DFT results

Calculations on Sc5AlN6 (C2/m) (-0.8% biaxial strain in the (001) plane) with DFT-PBE yield a maximum first-shell Sc–neighbour separation r_max of 2.269 angstrom and a perpendicular strain ε⊥ along the (001) normal of 0.540 %.